Simulation summary

## rhombohedral Bi₂Se₃ (No. 166), cleavage along the (0001) plane, tetradymite structure, fracture plane between layers 2.80 Å apart, Se on both new surfaces
r2SCAN+rVV10 results
traction (at a rigid opening of 0.15 Å): 0.57 GPa
traction (at a rigid opening of 0.3 Å): 0.92 GPa
traction (at a rigid opening of 0.45 Å): 1.13 GPa
traction (at a rigid opening of 0.6 Å): 1.23 GPa
traction (at a rigid opening of 0.8 Å): 1.27 GPa
traction (at a rigid opening of 1.05 Å): 1.19 GPa

## the reaction [CH3][N]1[SiH]2[N]([CH3])[C]12[CH3]* → [CH3][N]1[Si]2[N]([CH3])[C]12[CH3]* + H* on Ni(111)
RPBE//rev-vdW-DF2 results
remark: not checked against measurements
reaction energy (each species adsorbed separately): -0.31 eV